Simulation summary

Nb6TeSe2 (space group C2/m) by r2SCAN+rVV10 → electrons per atom (filled shells, Nb 4d) 4.2, band centre from the Fermi level (filled shells, Nb 4d) -2.30 eV, electrons per atom (filled shells, Te 5s) 1.7, band centre from the Fermi level (filled shells, Te 5s) -12.26 eV, electrons per atom (filled shells, Te 5p) 4.2, band centre from the Fermi level (filled shells, Te 5p) -4.00 eV
Ni3CuN (space group Pm-3m) by r²SCAN → electrons per atom (filled shells, Ni 3d) 8.7, band centre from the Fermi level (filled shells, Ni 3d) -1.95 eV, electrons per atom (filled shells, Cu 3d) 9.8, band centre from the Fermi level (filled shells, Cu 3d) -2.27 eV, electrons per atom (filled shells, N 2p) 4.3, band centre from the Fermi level (filled shells, N 2p) -7.02 eV
Cu4Ga3AlSe8 (space group P1) by r²SCAN → electrons per atom (filled shells, Se 4p) 4.6, band centre from the valence band top (filled shells, Se 4p) -3.89 eV
Fe8Al4C (space group Pmm2) by r²SCAN → electrons per atom (filled shells, Fe 3d) 6.8, band centre from the Fermi level (filled shells, Fe 3d) -2.78 eV, electrons per atom (filled shells, Al 3p) 2.6, band centre from the Fermi level (filled shells, Al 3p) -4.11 eV, electrons per atom (filled shells, C 2p) 3.6, band centre from the Fermi level (filled shells, C 2p) -5.55 eV
Sc4CoNi2Cu (space group R-3m) by r²SCAN → electrons per atom (filled shells, Cu 3d) 9.7, band centre from the Fermi level (filled shells, Cu 3d) -3.44 eV
K2Na3P3O10 (space group C2/c) by r²SCAN → electrons per atom (filled shells, K 3p) 6.0, band centre from the valence band top (filled shells, K 3p) -11.35 eV, electrons per atom (filled shells, P 3p) 1.1, band centre from the valence band top (filled shells, P 3p) -5.05 eV, electrons per atom (filled shells, O 2p) 5.1, band centre from the valence band top (filled shells, O 2p) -2.63 eV
Mg3Pt12Si (space group P4/mmm) by r²SCAN → electrons per atom (filled shells, Pt 5d) 9.0, band centre from the Fermi level (filled shells, Pt 5d) -3.44 eV, electrons per atom (filled shells, Si 3p) 2.6, band centre from the Fermi level (filled shells, Si 3p) -5.59 eV
La4Pd9Al24 (space group P-1) by r²SCAN → electrons per atom (filled shells, La 5d) 2.6, band centre from the Fermi level (filled shells, La 5d) -2.32 eV, electrons per atom (filled shells, La 4f) 0.1, band centre from the Fermi level (filled shells, La 4f) -1.89 eV, electrons per atom (filled shells, Pd 4d) 9.2, band centre from the Fermi level (filled shells, Pd 4d) -4.20 eV
LaRh6Ga12 (space group R-3m) by r²SCAN → electrons per atom (filled shells, Ga 4s) 1.0, band centre from the Fermi level (filled shells, Ga 4s) -6.78 eV, electrons per atom (filled shells, Ga 4p) 2.0, band centre from the Fermi level (filled shells, Ga 4p) -3.77 eV
C16H16FNO3 (space group P2_1) by r2SCAN+rVV10 → electrons per atom (filled shells, C 2p) 2.7, band centre from the valence band top (filled shells, C 2p) -5.26 eV, electrons per atom (filled shells, H 1s) 0.7, band centre from the valence band top (filled shells, H 1s) -5.69 eV, electrons per atom (filled shells, O 2p) 4.2, band centre from the valence band top (filled shells, O 2p) -4.54 eV
Hf5Si4 (space group P6_3/mcm) by r²SCAN → electrons per atom (filled shells, Hf 5d) 3.2, band centre from the Fermi level (filled shells, Hf 5d) -2.37 eV, electrons per atom (filled shells, Si 3p) 2.9, band centre from the Fermi level (filled shells, Si 3p) -3.08 eV
CsPbGaTe3 (space group Cmcm) by r2SCAN+rVV10 → electrons per atom (filled shells, Cs 5p) 6.0, band centre from the valence band top (filled shells, Cs 5p) -8.85 eV, electrons per atom (filled shells, Pb 6s) 1.9, band centre from the valence band top (filled shells, Pb 6s) -7.26 eV, electrons per atom (filled shells, Pb 6p) 1.8, electrons per atom (filled shells, Ga 4s) 1.2
LaY15Sc4 (space group P4/mmm) by r²SCAN → electrons per atom (filled shells, Sc 3d) 1.6, band centre from the Fermi level (filled shells, Sc 3d) -0.83 eV
YPd4Zn2Al (space group R-3m) by r²SCAN → electrons per atom (filled shells, Y 4d) 2.1, band centre from the Fermi level (filled shells, Y 4d) -2.93 eV, electrons per atom (filled shells, Pd 4d) 9.4, band centre from the Fermi level (filled shells, Pd 4d) -3.50 eV, electrons per atom (filled shells, Zn 3d) 10, band centre from the Fermi level (filled shells, Zn 3d) -7.45 eV
Rb2CaMnBr6 (space group R-3) by r2SCAN+U+rVV10 → electrons per atom (filled shells, Rb 4p) 6.0, band centre from the valence band top (filled shells, Rb 4p) -9.28 eV, electrons per atom (filled shells, Mn 3d) 5.2, band centre from the valence band top (filled shells, Mn 3d) -2.86 eV, electrons per atom (filled shells, Br 4p) 5.7, band centre from the valence band top (filled shells, Br 4p) -1.33 eV
Nb6MnGa (space group Pm-3) by r²SCAN → electrons per atom (filled shells, Nb 4d) 4.3, band centre from the Fermi level (filled shells, Nb 4d) -2.01 eV, electrons per atom (filled shells, Mn 3d) 5.5, band centre from the Fermi level (filled shells, Mn 3d) -2.69 eV, electrons per atom (filled shells, Ga 4s) 1.0, band centre from the Fermi level (filled shells, Ga 4s) -7.18 eV
Ta3RhAl2C (space group Fd-3m) by r²SCAN → electrons per atom (filled shells, C 2p) 3.3, band centre from the Fermi level (filled shells, C 2p) -4.85 eV
NaAc2TaO6 (space group P2_1/c) by r²SCAN → electrons per atom (filled shells, Ac 6d) 1.1, band centre from the valence band top (filled shells, Ac 6d) -2.19 eV, electrons per atom (filled shells, Ac 5f) 0.4, band centre from the valence band top (filled shells, Ac 5f) -1.61 eV, electrons per atom (filled shells, Ta 5d) 2.3, band centre from the valence band top (filled shells, Ta 5d) -3.09 eV
Mg7Pd2Ag (space group P3m1) by r²SCAN → electrons per atom (filled shells, Pd 4d) 9.7, band centre from the Fermi level (filled shells, Pd 4d) -3.20 eV, electrons per atom (filled shells, Ag 4d) 9.9, band centre from the Fermi level (filled shells, Ag 4d) -5.48 eV
C24H8 (space group Cmc21) by r2SCAN+rVV10 → electrons per atom (filled shells, C 2p) 3.1, band centre from the valence band top (filled shells, C 2p) -5.85 eV, electrons per atom (filled shells, H 1s) 0.6, band centre from the valence band top (filled shells, H 1s) -6.44 eV
Ca3Au2In4 (space group C2/m) by r²SCAN → electrons per atom (filled shells, Au 5d) 9.7, band centre from the Fermi level (filled shells, Au 5d) -4.54 eV, electrons per atom (filled shells, In 5s) 1.3, band centre from the Fermi level (filled shells, In 5s) -5.63 eV, electrons per atom (filled shells, In 5p) 2.7, band centre from the Fermi level (filled shells, In 5p) -2.24 eV
La3In4Si (space group I4/mcm) by r²SCAN → electrons per atom (filled shells, La 5d) 2.2, band centre from the Fermi level (filled shells, La 5d) -1.65 eV, electrons per atom (filled shells, La 4f) 0.1, band centre from the Fermi level (filled shells, La 4f) -1.02 eV, electrons per atom (filled shells, In 5s) 1.1, band centre from the Fermi level (filled shells, In 5s) -5.20 eV
Rb2NpO2F4 (space group C2/m) by r2SCAN+U → electrons per atom (filled shells, Rb 4p) 6.0, band centre from the valence band top (filled shells, Rb 4p) -8.34 eV, electrons per atom (filled shells, Np 6d) 1.6, band centre from the valence band top (filled shells, Np 6d) -3.50 eV, electrons per atom (filled shells, Np 5f) 3.7, band centre from the valence band top (filled shells, Np 5f) -1.49 eV
Cs2Mg3I8 (space group C2/m) by r2SCAN+rVV10 → electrons per atom (filled shells, Cs 5p) 6.0, band centre from the valence band top (filled shells, Cs 5p) -7.54 eV, electrons per atom (filled shells, I 5p) 5.7, band centre from the valence band top (filled shells, I 5p) -1.34 eV
BaZn2 (space group C2/m) by r²SCAN → electrons per atom (filled shells, Ba 5p) 6.0, band centre from the Fermi level (filled shells, Ba 5p) -14.13 eV, electrons per atom (filled shells, Zn 3d) 10, band centre from the Fermi level (filled shells, Zn 3d) -7.28 eV
Ba6AuAs2N (space group P2_1/c) by r2SCAN+rVV10 → electrons per atom (filled shells, Ba 5p) 6.0, band centre from the Fermi level (filled shells, Ba 5p) -14.22 eV, electrons per atom (filled shells, Au 5d) 9.8, band centre from the Fermi level (filled shells, Au 5d) -4.87 eV, electrons per atom (filled shells, As 4s) 1.8, band centre from the Fermi level (filled shells, As 4s) -10.00 eV
ferrotantalite (FeTa2O6) by r2SCAN+U → electrons per atom (filled shells, Fe 3d) 6.1, band centre from the valence band top (filled shells, Fe 3d) -3.35 eV, electrons per atom (filled shells, Ta 5d) 2.3, band centre from the valence band top (filled shells, Ta 5d) -5.63 eV, electrons per atom (filled shells, O 2p) 4.9, band centre from the valence band top (filled shells, O 2p) -4.45 eV
C18H12ClCu2N4O2 (space group Ama2) by r2SCAN+rVV10 → electrons per atom (filled shells, N 2p) 3.5, band centre from the valence band top (filled shells, N 2p) -5.48 eV, electrons per atom (filled shells, H 1s) 0.7, band centre from the valence band top (filled shells, H 1s) -6.43 eV, electrons per atom (filled shells, Cl 3p) 5.7, band centre from the valence band top (filled shells, Cl 3p) -1.31 eV
Ba6AuN2 (space group C2/m) by r2SCAN+rVV10 → electrons per atom (filled shells, Ba 5p) 6.0, band centre from the Fermi level (filled shells, Ba 5p) -13.94 eV, electrons per atom (filled shells, Au 5d) 9.9, band centre from the Fermi level (filled shells, Au 5d) -4.60 eV, electrons per atom (filled shells, N 2p) 4.7, band centre from the Fermi level (filled shells, N 2p) -1.86 eV
Y3ZnSi3 (space group Imm2) by r²SCAN → electrons per atom (filled shells, Y 4d) 2.2, band centre from the Fermi level (filled shells, Y 4d) -2.05 eV, electrons per atom (filled shells, Zn 3d) 9.9, band centre from the Fermi level (filled shells, Zn 3d) -7.72 eV, electrons per atom (filled shells, Si 3p) 3.2, band centre from the Fermi level (filled shells, Si 3p) -3.01 eV
TiMn2C (space group P4/nmm) by r²SCAN → electrons per atom (filled shells, Ti 3d) 2.8, band centre from the Fermi level (filled shells, Ti 3d) -2.98 eV, electrons per atom (filled shells, Mn 3d) 5.6, band centre from the Fermi level (filled shells, Mn 3d) -2.97 eV, electrons per atom (filled shells, C 2p) 3.4, band centre from the Fermi level (filled shells, C 2p) -3.55 eV
CsK2Ag3P2 (space group R-3m) by r2SCAN+rVV10 → electrons per atom (filled shells, P 3p) 4.4, band centre from the valence band top (filled shells, P 3p) -1.57 eV